Relaxed structures from a DFT study of an O vacancy near the interface of amorphous Al2O3 on β-Ga2O3(-201)

They can include metastable forms and reference structures, such as a clean host or a free molecule. Learned potentials proposed many of the starting structures, and made any amorphous part.

A periodic cell (Al96Ga120O323, charge +1, net moment 1 μB), relaxed in HSE06:
539
Lattice="10.9108 10.5813 0 -10.2616 10.5813 0 0 0 25.3893" pbc="T T T"
Al 0.461 9.938 0.026
Al 0.786 20.52 0.026
Ga -4.619 8.687 0.115
Ga 5.969 8.688 0.112
Ga 3.671 6.664 0.212
Ga 3.995 17.243 0.216
Ga -0.714 2.257 0.35
Ga 1.683 4.24 0.434
Ga -2.429 10.729 0.422
Ga 8.158 10.729 0.422
Ga -0.388 12.839 0.351
Ga 2.008 14.82 0.437
O 3.37 4.86 0.815
O -5.144 6.948 0.775
O 5.443 6.948 0.77
O 3.694 15.44 0.818
O -2.984 9.082 1.029
O 7.604 9.081 1.025
O 0.983 2.674 1.076
O 0.394 5.52 1.068
O -5.824 9.954 1.107
O 4.76 9.957 1.102
O 1.308 13.255 1.079
O 0.719 16.099 1.072
O -2.198 6.137 1.167
O -0.67 11.052 1.176
O 9.918 11.05 1.174
O -6.379 12.491 1.238
O 4.204 12.493 1.238
O -4.055 14.598 1.156
O 6.527 14.599 1.158
O -1.872 16.716 1.169
O 2.61 7.694 1.291
O -0.103 8.497 1.317
O -8.741 10.428 1.321
O 1.843 10.43 1.32
O -3.611 12.015 1.264
O 6.973 12.016 1.261
O 2.936 18.273 1.297
O 0.225 19.075 1.32
O -1.772 3.386 1.418
O -1.442 13.966 1.424
Ga -4.138 5.891 2.012
Ga -3.811 16.474 2.007
Ga -5.926 14.347 2.074
Ga 4.66 14.347 2.08
Ga 1.034 7.194 2.243
Ga -1.901 8.031 2.183
Ga -7.372 9.279 2.162
Ga 3.213 9.282 2.157
Ga -8.19 12.186 2.227
Ga 2.396 12.187 2.23
Ga -1.575 18.613 2.183
Ga 1.361 17.772 2.251
Ga -5.195 11.376 2.411
Ga 5.39 11.379 2.411
Ga -1.214 4.95 2.475
Ga -2.993 13.484 2.475
Ga 7.59 13.484 2.475
Ga -0.884 15.53 2.479
Ga 0.253 10.114 2.626
Ga 0.579 20.693 2.627
O 4.932 5.317 3.11
O -3.475 7.369 3.147
O 7.112 7.369 3.141
O 5.256 15.899 3.116
O 2.758 3.218 3.151
O 3.081 13.798 3.157
O -0.698 6.72 3.261
O -6.947 10.972 3.299
O 3.637 10.973 3.297
O -4.758 13.109 3.332
O 5.826 13.11 3.333
O -0.37 17.298 3.268
O -2.925 4.641 3.359
O 2.067 6.037 3.428
O -6.303 8.193 3.428
O 4.284 8.194 3.417
O 1.479 8.837 3.411
O 9.25 9.458 3.448
O -2.597 15.219 3.363
O 2.395 16.616 3.438
O 1.807 19.417 3.417
O 0.617 1.084 3.478
O -1.336 9.458 3.452
O -4.137 10.262 3.519
O 6.451 10.262 3.509
O 0.942 11.665 3.484
O -0.072 3.934 3.571
O -1.944 12.354 3.612
O 8.642 12.353 3.602
O 0.256 14.516 3.582
Ga 3.78 6.502 3.94
Ga -4.603 8.541 4.014
Ga 5.984 8.542 4.006
Ga 4.107 17.081 3.956
Ga -0.584 2.269 4.144
Ga 1.653 4.362 4.055
Ga 1.981 14.942 4.071
Ga -2.473 10.689 4.158
Ga 8.113 10.689 4.154
Ga -0.258 12.851 4.152
Ga -0.831 6.884 5.13
Ga -0.499 17.458 5.138
Ga -3.025 4.767 5.205
Ga 1.382 8.958 5.247
Ga -7.065 11.102 5.154
Ga 3.523 11.104 5.152
Ga -4.88 13.228 5.184
Ga 5.707 13.229 5.19
Ga -2.698 15.349 5.207
Ga 1.713 19.533 5.254
O -1.324 5.212 5.727
O 0.847 7.286 5.744
O 3.066 9.438 5.75
O -5.368 11.546 5.726
O 5.221 11.543 5.717
O -0.997 15.787 5.741
O -7.515 9.436 5.762
O -3.191 13.667 5.763
O 7.399 13.666 5.753
O 1.18 17.859 5.751
O 1.497 4.489 5.924
O 3.671 6.607 5.853
O -4.715 8.711 5.905
O 5.869 8.711 5.893
O 1.825 15.065 5.94
O -3.842 16.547 5.948
O 4 17.186 5.869
O -0.715 2.389 5.995
O -4.168 5.958 5.961
O -1.97 8.053 5.968
O 0.214 10.164 6.004
O -2.573 10.84 6.005
O 8.016 10.838 5.998
O -8.2 12.29 5.966
O 2.395 12.292 5.977
O -0.39 12.968 6.007
O -6.028 14.417 5.951
O 4.558 14.418 5.953
O -1.64 18.631 5.963
O 0.541 20.74 5.998
Ga 4.851 5.398 6.922
Ga 1.902 6.235 6.944
Ga -6.481 8.352 6.945
Ga 4.104 8.359 6.931
Ga 5.181 15.962 6.944
Ga 0.503 1.135 6.983
Ga 2.669 3.257 6.953
Ga -0.3 4.144 6.979
Ga -3.53 7.487 6.961
Ga 7.058 7.495 6.954
Ga -1.349 9.588 6.99
Ga 9.237 9.589 6.989
Ga -4.328 10.484 6.974
Ga 6.259 10.487 6.972
Ga 0.836 11.718 6.988
Ga -2.154 12.609 7.016
Ga 8.432 12.61 7.013
Ga 3.011 13.834 6.974
Ga 0.03 14.722 6.994
Ga 2.231 16.812 6.961
O 2.53 7.783 7.945
O 0.911 2.906 7.986
O -1.857 3.578 8.008
O 3.105 5.032 7.976
O 0.351 5.662 7.994
O -5.304 7.131 7.982
O 5.279 7.138 7.968
O -3.124 9.24 8.006
O 7.462 9.233 7.994
O -5.861 9.898 7.994
O 4.716 9.898 7.971
O -0.953 11.361 8.02
O 9.642 11.363 8.009
O -3.721 12.035 8.017
O 6.87 12.032 8
O 1.242 13.483 8
O -1.534 14.147 8.032
O 3.434 15.608 7.992
O 0.675 16.24 8.009
O 2.857 18.364 7.96
O -2.501 6.429 8.228
O -0.318 8.532 8.242
O -8.719 10.649 8.228
O 1.868 10.65 8.23
O -6.562 12.777 8.196
O 4.049 12.776 8.218
O -4.369 14.93 8.199
O 6.218 14.905 8.221
O -2.174 17.01 8.225
O 0.013 19.107 8.232
Ga -4.885 13.261 8.717
Ga -3.008 4.762 8.802
Ga -0.802 6.846 8.785
Ga 1.391 8.96 8.765
Ga -7.024 11.092 8.758
Ga 3.57 11.09 8.76
Ga 5.731 13.23 8.792
Ga -2.685 15.352 8.799
Ga -0.479 17.432 8.792
Ga 1.711 19.544 8.773
Ga 0.781 3.045 9.841
Ga 2.977 5.164 9.839
Ga -5.402 7.248 9.845
Ga 5.178 7.268 9.83
Ga -3.209 9.348 9.861
Ga 7.362 9.359 9.857
Ga -1.044 11.466 9.869
Ga 9.532 11.484 9.865
Ga 1.125 13.62 9.855
Ga 3.317 15.729 9.86
O 0.321 1.356 10.405
O 2.48 3.482 10.386
O 4.668 5.604 10.415
O -3.716 7.685 10.43
O 6.871 7.678 10.42
O 9.053 9.801 10.418
O 0.638 11.937 10.413
O 2.821 14.05 10.407
O 5.005 16.168 10.435
O -1.54 9.805 10.456
O -0.368 4.233 10.637
O -6.542 8.44 10.65
O 4.019 8.442 10.626
O 1.272 9.084 10.63
O 6.202 10.564 10.62
O -7.094 11.225 10.627
O 3.457 11.214 10.624
O 8.376 12.683 10.642
O -5 13.392 10.592
O 1.605 19.668 10.637
O -3.105 4.889 10.673
O 1.835 6.339 10.672
O -0.906 6.982 10.657
O -4.3 10.56 10.737
O 5.629 13.349 10.658
O -0.042 14.791 10.66
O -2.792 15.438 10.675
O 2.17 16.912 10.681
O -0.584 17.556 10.664
O -2.203 12.596 10.764
Ga -0.461 8.703 11.645
Ga 4.655 9.986 11.628
Ga -8.9 10.857 11.627
Ga 1.7 10.859 11.617
Ga 6.814 12.105 11.647
Ga -3.879 12.224 11.565
Ga -6.76 13.016 11.637
Ga -1.916 3.648 11.658
Ga 0.268 5.753 11.686
Ga -2.689 6.616 11.7
Ga 2.474 7.868 11.664
Ga -5.925 9.98 11.651
Ga 3.864 12.994 11.666
Ga -1.585 14.233 11.688
Ga 6.028 15.11 11.714
Ga -4.577 15.152 11.69
Ga 0.594 16.339 11.686
Ga -2.361 17.215 11.709
Ga 2.795 18.451 11.668
Ga -0.167 19.314 11.673
O -2.039 8.187 12.645
O 0.112 10.275 12.605
O -8.265 12.392 12.63
O 2.304 12.392 12.627
O -6.134 14.547 12.634
O 0.452 20.872 12.623
O -4.257 6.08 12.696
O -7.689 9.622 12.669
O 2.872 9.609 12.668
O -5.476 11.776 12.706
O 5.057 11.754 12.715
O -3.35 13.839 12.728
O 7.26 13.884 12.738
O 4.449 14.548 12.657
O -3.933 16.649 12.698
O -1.732 18.756 12.661
O -0.864 2.579 12.836
O -1.46 5.429 12.773
O 0.694 7.533 12.791
O 5.691 8.912 12.837
O 7.852 11.027 12.841
O -1.148 15.984 12.771
O 1.014 18.121 12.79
O 1.308 4.672 12.853
O -4.848 8.94 12.864
O -0.575 13.116 12.864
O 1.616 15.251 12.864
O 3.476 6.842 12.952
O 3.802 17.436 12.961
Ga 0.826 2.998 13.396
Ga -3.152 9.344 13.447
Ga 7.373 9.354 13.422
Ga -1.055 11.42 13.355
Ga 9.548 11.483 13.353
Ga 1.134 13.568 13.391
Ga 2.971 5.151 13.457
Ga -5.407 7.286 13.468
Ga 5.169 7.277 13.471
Ga 3.289 15.736 13.457
Al -7.795 9.738 14.44
Al 2.792 9.73 14.439
Al -5.579 11.784 14.521
Al 4.993 11.789 14.522
Al -3.357 13.949 14.539
Al 7.217 13.96 14.54
Al -1.44 5.497 14.597
Al 0.567 7.639 14.608
Al -1.114 16.086 14.596
Al 0.886 18.234 14.608
O -6.134 10.152 14.924
O 4.446 10.15 14.936
O -3.914 12.289 14.92
O 6.621 12.34 14.994
O -2.034 3.88 15.068
O 0.196 5.972 15.114
O -8.96 10.837 15.141
O 1.61 10.824 15.135
O -1.702 14.462 15.055
O 0.518 16.565 15.115
O 0.751 2.916 15.22
O 2.163 8.239 15.165
O -1.207 11.523 15.17
O 9.415 11.566 15.187
O 1.053 13.481 15.216
O -4.578 15.089 15.209
O 5.998 15.112 15.21
O 2.487 18.828 15.163
O 2.89 5.038 15.262
O -2.564 6.684 15.315
O -5.23 7.381 15.312
O 5.349 7.367 15.312
O -3.309 9.511 15.258
O 7.267 9.492 15.26
O 3.205 15.625 15.263
O -2.242 17.259 15.313
O -0.602 8.749 15.409
O -6.712 12.884 15.36
O 3.849 12.888 15.359
O -0.276 19.345 15.405
Al -4.142 6.066 15.916
Al -3.816 16.645 15.916
Al -8.401 12.296 16.012
Al 2.178 12.287 16.001
Al -2.95 11.26 16.133
Al 7.628 11.263 16.12
Al -6.195 14.477 16.109
Al 4.387 14.479 16.107
Al -0.941 2.736 16.212
Al -5.029 9.058 16.169
Al 5.567 9.055 16.171
Al -0.085 10.348 16.179
Al 10.497 10.364 16.18
Al -0.609 13.344 16.218
Al 8.458 8.303 16.436
Al 1.369 5.156 16.451
Al -2.116 8.284 16.451
Al 1.7 15.755 16.453
Al 2.336 8.316 16.973
O -4.631 10.729 17.031
O -2.301 12.87 17.014
O 8.293 12.854 17.046
Al 2.659 18.908 16.971
O 0.109 1.381 17.121
O 5.957 10.713 17.051
O 0.413 11.953 17.111
O -0.095 4.173 17.185
O -6.636 9.059 17.249
O 8.716 10.216 17.241
O 0.236 14.761 17.184
O 1.501 6.787 17.344
O -3.829 8.104 17.34
O 6.753 8.086 17.342
O 3.947 9.05 17.253
O -1.871 10.216 17.252
O 1.826 17.379 17.344
O 2.667 4.182 17.428
O -3.654 5.258 17.394
O 1.036 9.468 17.45
O 2.991 14.778 17.433
O -3.332 15.834 17.391
O -7.659 11.621 17.547
O 2.916 11.614 17.54
O 1.364 20.056 17.45
O -1.276 7.188 17.715
O -5.162 14.1 17.669
O 5.422 14.105 17.667
O -0.953 17.777 17.707
Al -6.17 10.729 17.911
Al 4.409 10.721 17.911
Al -3.283 13.989 18.078
Al 7.3 13.984 18.082
Al -9.188 11.021 18.289
Al 1.389 11.018 18.286
Al -2.377 5.938 18.371
Al -2.056 16.53 18.362
Al 3.817 4.116 18.732
Al 0.332 7.408 18.703
Al 4.144 14.703 18.733
Al 0.651 17.999 18.697
Al -2.471 11.097 18.846
Al 8.113 11.109 18.831
Al -0.369 4.099 18.916
Al -0.041 14.69 18.918
O -2.121 4.249 18.971
O -1.793 14.835 18.963
Al -3.96 8.263 19.12
Al 6.626 8.267 19.117
O -3.627 12.489 19.15
O 6.949 12.492 19.158
O 0.11 5.739 19.56
O 2.103 7.902 19.618
O 0.437 16.327 19.559
O 2.43 18.489 19.62
O 4.171 5.562 19.667
O -3.108 6.799 19.725
O -5.665 8.34 19.708
O 4.92 8.34 19.709
O -3.042 9.619 19.72
O 7.545 9.626 19.711
O -5.887 11.021 19.657
O 4.687 11.023 19.658
O 4.497 16.146 19.671
O -2.784 17.382 19.723
O 0.46 2.869 19.857
O -0.282 8.58 19.924
O -1.123 11.26 19.905
O 9.461 11.264 19.898
O 0.783 13.453 19.855
O 0.043 19.166 19.923
O -9.1 10.757 19.956
O 1.482 10.756 19.953
O -6.778 13.515 19.998
O 3.805 13.519 19.998
Al 3.607 7.176 20.12
Al 3.931 17.759 20.123
Al -5.04 12.645 20.273
Al 5.539 12.645 20.276
Al 1.935 3.062 20.82
Al 1.232 9.105 20.843
Al -6.173 9.713 20.792
Al 4.411 9.712 20.791
Al 2.258 13.646 20.819
Al 1.556 19.688 20.843
Al -0.065 1.272 20.91
Al -1.523 9.593 20.88
Al 9.059 9.6 20.872
Al 0.262 11.852 20.913
O -4.454 14.295 20.964
O 6.128 14.296 20.97
Al 5.026 5.294 21.342
Al 0.318 5.809 21.31
Al 5.349 15.877 21.346
Al 0.644 16.397 21.309
Al -2.604 6.489 21.401
Al -2.279 17.072 21.398
O 1.66 4.651 21.667
O 1.983 15.235 21.668
O -1.354 5.228 21.839
O -6.497 6.862 21.804
O 4.09 6.859 21.801
O -7.672 9.424 21.762
O 2.912 9.422 21.76
O -1.028 15.811 21.837
O -1.938 8.022 21.925
O 0.014 10.233 21.924
O -1.614 18.605 21.921
O 0.337 20.817 21.92
O 1.562 1.822 21.956
O 0.902 7.309 22.001
O -4.851 12.05 21.967
O 5.728 12.049 21.969
O 1.886 12.405 21.955
O 1.228 17.895 22.003
O -4.183 6.237 22.079
O 6.404 6.236 22.076
O -5.048 9.318 22.082
O 5.536 9.317 22.081
O -1.098 2.203 22.244
O -0.773 12.784 22.245
O -2.442 10.53 22.334
O 8.143 10.531 22.332
Al 6.481 10.644 22.749
O 4.283 4.4 22.76
Al -5.106 7.645 22.824
Al 5.48 7.644 22.821
Al -4.104 10.643 22.751
Al -4.659 13.709 22.758
Al 5.925 13.709 22.76
O 4.606 14.984 22.765
Al -1.705 3.728 22.906
Al -1.378 14.311 22.905
Al 2.644 4.756 23.166
Al -1.001 11.222 23.22
Al 9.585 11.221 23.219
Al 2.966 15.338 23.168
O -3.403 3.689 23.492
O -3.077 14.271 23.489
Al -7.485 9.408 23.553
Al 3.1 9.407 23.552
Al 1.729 1.719 23.679
Al 0.974 7.367 23.732
Al -1.963 8.298 23.671
Al 2.053 12.3 23.678
Al 1.298 17.95 23.733
Al -1.638 18.88 23.667
O -3.672 7.971 23.986
O 6.915 7.97 23.982
O 2.05 3.408 24.147
O -7.215 11.111 24.1
O 3.369 11.11 24.099
O 2.372 13.989 24.148
O 2.192 6.13 24.212
O -0.726 7.043 24.241
O -6.323 8.158 24.185
O 4.262 8.156 24.182
O 2.515 16.712 24.215
O -0.401 17.624 24.241
O 1.524 8.947 24.262
O 1.85 19.529 24.264
O 0.233 1.025 24.362
O -0.849 4.149 24.414
O -1.172 9.726 24.409
O 9.416 9.725 24.407
O 0.557 11.607 24.362
O -4.997 12.992 24.404
O 5.588 12.992 24.405
O -0.526 14.731 24.416
O -4.401 10.495 24.502
O 6.185 10.494 24.5
O -2.005 12.252 24.686
O 8.581 12.25 24.684
Al -5.78 11.55 25.143
Al 4.805 11.548 25.143
Al -3.45 13.452 25.143
Al 7.134 13.451 25.145
Al -1.008 5.661 25.298
Al -0.682 16.243 25.3
